Crystal, Space group, Theory, Result
BaSc2O2, I4/mmm, r²SCAN+rVV10, "Ep,mid/Ep,max of the three principal plasma energies 1; solar absorption efficiency of a flat surface 58 %; visible light transmission (VLT) at 10 nm film thickness 64 %; plasmonic quality factor −ε1/ε2 at 1550 nm 0.10; optical reflectivity at a wavelength of 1550 nm 58 %; 1550 nm reflectivity contrast between light polarizations 6 points"
Er4UC4, C2/m, DFT (r2SCAN), "Ep,mid/Ep,max of the three principal plasma energies 0.77; solar absorption efficiency of a flat surface 60 %; visible light transmission (VLT) at 200 nm film thickness 0.00 %; plasmonic quality factor −ε1/ε2 at 555 nm 0.00; optical reflectivity at a wavelength of 555 nm 42 %; 555 nm reflectivity contrast between light polarizations 5 points"
Ta6SiC3, P21/m, DFT (r2SCAN), "Ep,mid/Ep,max of the three principal plasma energies 0.85; solar absorption efficiency of a flat surface 43 %; visible light transmission (VLT) at 10 nm film thickness 22 %; plasmonic quality factor −ε1/ε2 at 633 nm 0.00; optical reflectivity at a wavelength of 633 nm 54 %; 633 nm reflectivity contrast between light polarizations 5 points"
Sr2PtZn3, Cm, DFT (r2SCAN), "Ep,mid/Ep,max of the three principal plasma energies 0.82; solar absorption efficiency of a flat surface 35 %; visible light transmission (VLT) at 10 nm film thickness 40 %; plasmonic quality factor −ε1/ε2 at 633 nm 0.80; optical reflectivity at a wavelength of 633 nm 63 %; 633 nm reflectivity contrast between light polarizations 27 points"
YCuSn2, Cmcm, DFT (r2SCAN), "Ep,mid/Ep,max of the three principal plasma energies 0.77; solar absorption efficiency of a flat surface 38 %; visible light transmission (VLT) at 200 nm film thickness 0.00 %; plasmonic quality factor −ε1/ε2 at 555 nm 0.16; optical reflectivity at a wavelength of 555 nm 58 %; 555 nm reflectivity contrast between light polarizations 16 points"
FeB-type hafnium monoboride, Pnma, DFT (r2SCAN), "Ep,mid/Ep,max of the three principal plasma energies 0.61; solar absorption efficiency of a flat surface 51 %; visible light transmission (VLT) at 10 nm film thickness 31 %; plasmonic quality factor −ε1/ε2 at 633 nm 0.00; optical reflectivity at a wavelength of 633 nm 42 %; 633 nm reflectivity contrast between light polarizations 15 points"
W4Mo5, I4/mmm, DFT (r2SCAN), "Ep,mid/Ep,max of the three principal plasma energies 0.98; solar absorption efficiency of a flat surface 36 %; visible light transmission (VLT) at 200 nm film thickness 0.00 %; plasmonic quality factor −ε1/ε2 at 555 nm 0.00; optical reflectivity at a wavelength of 555 nm 57 %; 555 nm reflectivity contrast between light polarizations 0 points"
La3MgO, Pm-3m, DFT (r2SCAN), "Ep,mid/Ep,max of the three principal plasma energies 1; solar absorption efficiency of a flat surface 38 %; visible light transmission (VLT) at 200 nm film thickness 0.00 %; plasmonic quality factor −ε1/ε2 at 555 nm 0.81; optical reflectivity at a wavelength of 555 nm 67 %; 555 nm reflectivity contrast between light polarizations 0 points"
Zr3Bi2Sb, Cmcm, r²SCAN+rVV10, "Ep,mid/Ep,max of the three principal plasma energies 0.96; solar absorption efficiency of a flat surface 49 %; visible light transmission (VLT) at 10 nm film thickness 23 %; plasmonic quality factor −ε1/ε2 at 633 nm 0.00; optical reflectivity at a wavelength of 633 nm 50 %; 633 nm reflectivity contrast between light polarizations 8 points"
Y6CoBi2, P-62m, DFT (r2SCAN), "Ep,mid/Ep,max of the three principal plasma energies 0.51; solar absorption efficiency of a flat surface 53 %; visible light transmission (VLT) at 200 nm film thickness 0.00 %; plasmonic quality factor −ε1/ε2 at 555 nm 0.00; optical reflectivity at a wavelength of 555 nm 40 %; 555 nm reflectivity contrast between light polarizations 2 points"
ErCu4Ge2, P42/mnm, DFT (r2SCAN), "Ep,mid/Ep,max of the three principal plasma energies 0.66; solar absorption efficiency of a flat surface 40 %; visible light transmission (VLT) at 10 nm film thickness 29 %; plasmonic quality factor −ε1/ε2 at 633 nm 0.14; optical reflectivity at a wavelength of 633 nm 51 %; 633 nm reflectivity contrast between light polarizations 5 points"
Mn3Fe, Pmmm, DFT (r2SCAN), "Ep,mid/Ep,max of the three principal plasma energies 0.92; solar absorption efficiency of a flat surface 42 %; visible light transmission (VLT) at 10 nm film thickness 21 %; plasmonic quality factor −ε1/ε2 at 633 nm 0.00; optical reflectivity at a wavelength of 633 nm 55 %; 633 nm reflectivity contrast between light polarizations 3 points"